Computed values

optB86b-vdW on r2SCAN geometries run on V2N in P-31m, Na in solid solution, rich limits from the elemental reference phases or the onset of spontaneous vacancy formation, neglecting secondary compound phases (remark: not checked against measurements) finished: V-rich equilibrium activation enthalpy of interstitial diffusion, with its most stable site as the zero of energy = 4.43 eV, N-rich equilibrium activation enthalpy of interstitial diffusion, with its most stable site as the zero of energy = 6.08 eV
optB86b-vdW on r2SCAN geometries run on Ta4N5 in I4/m, Zr in solid solution, rich limits from the elemental reference phases or the onset of spontaneous vacancy formation, neglecting secondary compound phases (remark: not checked against measurements) finished: Ta-rich equilibrium activation enthalpy of interstitial diffusion, with its most stable site as the zero of energy = 5.81 eV, N-rich equilibrium activation enthalpy of interstitial diffusion, with its most stable site as the zero of energy = 8.37 eV